{"compound": "In single atom on pristine 1T-phase ZrS2 monolayer, free-standing", "method": "RPBE on r2SCAN+rVV10 geometries", "remark": "not checked against measurements; may not be converged", "through-plane migration barrier across the sheet from the landing site [eV]": 4.77}
{"compound": "free-standing defect-free graphene with one Rh adatom, at 4% biaxial tensile strain", "method": "RPBE on r2SCAN+rVV10 geometries", "remark": "not checked against measurements", "through-plane migration barrier across the sheet from the landing site [eV]": 7.23}
{"compound": "single V atom on free-standing monolayer 1H-MoS2 doped with O at both S sites of one column", "method": "rev-vdW-DF2 on r2SCAN+rVV10 geometries", "remark": "not checked against measurements; a trap on the path costs more to leave; assumes that the spin changes freely", "through-plane migration barrier across the sheet from the landing site [eV]": 2.39}
{"compound": "one Mo atom on a substrate-free 1T-ZrS2 single layer with an isolated S vacancy in the upper atomic plane of S", "method": "HSE06+rVV10 on r2SCAN+rVV10 geometries", "remark": "not checked against measurements; the top is a crossing of two electronic states; assumes that the spin changes freely", "activation energy for passing through the sheet from above, starting from the landing site [eV]": 1.97, "penetration barrier from below, relative to the landing site [eV]": 2.90}
{"compound": "one nickel atom on an unsupported 1H-phase MoS2 monolayer with one sulfur vacancy on the upper side", "method": "r2SCAN+rVV10", "remark": "not checked against measurements", "activation energy for passing through the sheet from above, starting from the landing site [eV]": 3.99, "penetration barrier from below, relative to the landing site [eV]": 3.07}
{"compound": "Sn atom adsorbed on free-standing graphene containing a divacancy with 4 N-for-C substitutions around its edge", "method": "RPBE on r2SCAN+rVV10 geometries", "remark": "not checked against measurements; leaving the opening costs more", "through-plane migration barrier across the sheet from the landing site [eV]": 3.59}
{"compound": "h-BN monolayer, free-standing, with a 21.8° tilt grain boundary of 5- and 7-membered rings with like-atom B-B bonds, and one Sc atom", "method": "HSE06+rVV10 on r2SCAN+rVV10 geometries", "remark": "not checked against measurements; assumes that the spin changes freely", "activation energy for passing through the sheet from above, starting from the landing site [eV]": 2.98, "penetration barrier from below, relative to the landing site [eV]": 3.45}
{"compound": "one Sn atom on free-standing pristine monolayer 1H-TaS2", "method": "RPBE on rev-vdW-DF2 geometries", "remark": "not checked against measurements", "through-plane migration barrier across the sheet from the landing site [eV]": 5.96}